DFT results

r²SCAN+rVV10 gives one W atom on free-standing monolayer 1H-WSe2 with a vacancy of one W and three of its Se neighbours (cut from the upper face) (where it lands from below) a Bader charge of W of 0.78 e, a Hirshfeld moment of W of 0.00 μB, a net spin moment of 0 μB, a shortest W-Se distance of 2.50 Å and a shortest W-W distance of 2.58 Å.
DFT (r2SCAN) predicts that N on S's site next to a vacancy of S in 2H-WS2 [P63/mmc] (2H polytype, at the measured lattice, charge -1) has a Bader charge of W (one atom 1.6 Å from the defect's centre) of 1.37 e, a Bader charge of S (mean over 2 atoms 2.6 Å from the defect's centre) of -0.73 e, a Bader charge of W (one atom 2.7 Å from the defect's centre, the lower in value of 2 sorts there) of 1.15 e, a Bader charge of W (one atom 2.7 Å from the defect's centre, the higher in value of 2 sorts there) of 1.52 e, a Bader charge of S (one atom 3.3 Å from the defect's centre) of -0.73 e and a Bader charge of S (one atom 3.4 Å from the defect's centre) of -0.66 e.